BiIn2Mg9 (space group P4/mmm); r²SCAN; reflectance (λ = 450 nm) 78 %; reflectance (λ = 550 nm) 78 %; reflectance (λ = 633 nm) 77 %; reflectance (λ = 650 nm) 77 %
Ru5Ta2Si (space group Pbam); r²SCAN; wavelength of the dip in R(λ) 610 nm; reflectance R(λ_dip) 49 %
AlPd5V (space group P4/mmm); r²SCAN; logarithmic derivative of the magnetic moment with respect to volume 2.09; bulk modulus 163 GPa
LaKRb2Br6 (space group P21/c); r2SCAN+rVV10; occupied La 4f band centre relative to the VBM -0.39 eV; Br 4p orbital occupancy per atom 5.6; occupied Br 4p band centre relative to the VBM -0.67 eV
Bi2S2ICl (space group Pmm2); r2SCAN+rVV10; me* 0.25 m₀
Ca4SbAsO (space group I4mm); HSE; calculated min. direct gap 2.05 eV; calculated band gap in the presence of spin-orbit coupling 1.67 eV; calculated Eg^dir (with SOC) 1.89 eV
CaPdGe2 (space group Immm); r²SCAN; CIELAB lightness L* 77; color coordinate a* 2; CIE 1976 b* coordinate 4; chroma C* 5
V2BiGdO8 (space group I-4m2); r²SCAN; in-plane electron effective mass m*ab 1.8 m₀; c-axis electron effective mass 1.3 m₀
PbK2I2F2 (space group I4/mmm); r2SCAN shifted to the HSE06 gap+SOC; long-wavelength refractive index 1.93; optical dielectric constant 3.72; refractive index at 589 nm 2.02; Δn(λ → ∞) 0.348; Δn(589 nm) 0.454; Abbe's number 12
CaPdO3 (space group Imma); r2SCAN shifted to the HSE06 gap; long-wavelength refractive index 3.25; optical dielectric constant 10.5; refractive index at 589 nm 4.55; Δn(λ → ∞) 0.160; Δn(589 nm) 0.623; photon energy at which the direct absorption coefficient reaches 1 μm⁻¹ 1.82 eV
PdGeRuO6 (space group P42nm); r²SCAN; formation enthalpy -1.15 eV atom⁻¹
Pt3Ni5 (space group Cmmm); r²SCAN; bare plasma frequency ωpl 6.22 eV; rms Fermi velocity ⟨v_F²⟩^(1/2) 3.82 ×10⁵ m/s; interconnect figure of merit ρλ 6.32 ×10⁻¹⁶ Ω m²; smallest intraband plasma frequency 6.01 eV; maximum plasma energy ħω_p 6.44 eV; resistivity–mean free path product along the best axis 5.96 ×10⁻¹⁶ Ω m²
Sn3Pr5 (space group I4/mcm); r²SCAN; bare plasma frequency ωpl 1.93 eV; rms Fermi velocity ⟨v_F²⟩^(1/2) 2.35 ×10⁵ m/s; interconnect figure of merit ρλ 37.7 ×10⁻¹⁶ Ω m²; smallest intraband plasma frequency 1.36 eV; maximum plasma energy ħω_p 2.73 eV; resistivity–mean free path product along the best axis 22.1 ×10⁻¹⁶ Ω m²
BiMg2Br (space group Cmcm); r2SCAN+rVV10 shifted to the HSE06 gap; calculated absorption onset energy minus bandgap 0.07 eV; photon energy at which the direct absorption coefficient reaches 10 μm⁻¹ 2.54 eV; linear absorption coefficient (direct transitions, 589 nm) 2.5 per μm; ideal solar cell efficiency η (thickness L = 0.5 μm, direct absorption) 25.0 %
C15H12N2OS (space group P-1); r2SCAN+rVV10; absolute value of the nuclear quadrupole coupling constant of sulfur 35.4 MHz; highest zero-field quadrupole resonance frequency of the S nuclei 19.2 MHz
YLaSb (space group I4/mmm); r2SCAN+rVV10; D(EF) with spin-orbit interaction 0.71 per eV per atom
Cu2Co2Ca3P4 (space group P-3m1); r²SCAN; absolute value of the nuclear quadrupole coupling constant of copper 57.9 MHz; highest zero-field quadrupole resonance frequency of the Cu nuclei 28.9 MHz
C13H17BrO3 (space group P21); r2SCAN+rVV10; mean atoms-in-molecules (AIM) basin volume for C 9.7 Å³; mean atoms-in-molecules (AIM) basin volume for H 5.7 Å³; mean atoms-in-molecules (AIM) basin volume for O 15.7 Å³; mean atoms-in-molecules (AIM) basin volume for Br 37.3 Å³
K2NaTlP2 (space group Ibam); r2SCAN+rVV10 shifted to the HSE06 gap; calculated absorption onset energy minus bandgap 0.22 eV; photon energy at which the direct absorption coefficient reaches 10 μm⁻¹ 2.04 eV; linear absorption coefficient (direct transitions, 589 nm) 15 per μm; ideal solar cell efficiency η (thickness L = 0.5 μm, direct absorption) 26.7 %
TaFr2Po3O12 (space group R-3m); r²SCAN; nearest-neighbour bond length d(Ta–O) 1.98 Å; nearest-neighbour bond length d(Po–O) 2.05 Å; nearest-neighbour bond length d(Fr–O) 3.29 Å
Ni5CuGa2 (space group Pbam); r²SCAN; formation enthalpy -0.26 eV atom⁻¹
Au4Mg2LaCa (space group R-3m); r²SCAN; ħω_p (intraband, unscreened) 4.74 eV; minimum Drude plasma frequency over polarization directions 3.67 eV; lowest-energy plasmon 10.34 eV; plasmonic figure of merit −ε′/ε″ at 633 nm 0.76; absorptance averaged over the solar spectrum in the opaque limit 33 %; T_vis of a 10 nm film 39 %
PdTa2 (space group P4/nmm); r²SCAN; imaginary part of the dielectric constant due to interband transitions at 3 eV 17; imaginary part of the dielectric constant due to interband transitions at 5 eV 12
Cs2NaAlSb2 (space group Ibam); HSE; calculated min. direct gap 1.87 eV; calculated band gap in the presence of spin-orbit coupling 1.60 eV; calculated Eg^dir (with SOC) 1.68 eV
U2CrTl3S6 (space group C2/m); r2SCAN+rVV10; calculated insulating-spin bandgap 1.95 eV
GaRu2Sc2 (space group Immm), recoil-free γ-ray resonance absorption by ruthenium-99; r²SCAN; Ru isomer shift δ (vs. Ru metal) 0.10 mm/s; Ru quadrupole coupling constant -0.71 mm/s; electric field gradient Vzz at Ru -9.12 ×10²¹ V/m²; Ru-site field-gradient asymmetry parameter 0.31
CoY3Ca (space group C2/m); r²SCAN; electric field gradient Vzz at Ca 1.99 ×10²¹ V/m²; Ca-site field-gradient asymmetry parameter 0.22; absolute value of the nuclear quadrupole coupling constant of calcium 1.97 MHz; highest zero-field quadrupole resonance frequency of the Ca nuclei 0.420 MHz; electric field gradient Vzz at Co 2.86 ×10²¹ V/m²; Co-site field-gradient asymmetry parameter 0.71
PaSe2O6F (space group C2/c); r2SCAN shifted to the HSE06 gap; long-wavelength refractive index 1.89; optical dielectric constant 3.57; refractive index at 589 nm 1.94; Δn(λ → ∞) 0.093; Δn(589 nm) 0.106; Abbe's number 26
CuIr2Mg3Y3 (space group P-62m); r²SCAN (remark: metallic, and in good metals electrons carry most of the heat); Pugh's ductility index (B/G) 2.56; longitudinal wave velocity 4.32 km/s; transverse acoustic velocity 2.19 km/s; vm 2.45 km/s; T_Debye 266 K; lower limit of lattice thermal conductivity 0.64 W/(m K)
C4H12CuN10O2 (space group P21/c); r2SCAN+rVV10 shifted to the HSE06 gap; b-axis refractive index at 589 nm 1.60; refractive index for 589 nm light polarised at an angle of 29° to the a-axis 1.63; refractive index at 47° from [001] at a wavelength of 589 nm 1.72
Ag2MgGd (space group Fm-3m); r²SCAN; absorption cross section per particle volume (C_abs/V) for a small sphere immersed in water, 400 to 700 nm 33 μm²/μm³; absorption cross section per particle volume (C_abs/V) for a small sphere immersed in water, 700 to 1350 nm 6.5 μm²/μm³
Ca2SrSe3 (space group P-3m1); HSE; calculated min. direct gap 3.86 eV; calculated band gap in the presence of spin-orbit coupling 2.83 eV; calculated Eg^dir (with SOC) 3.74 eV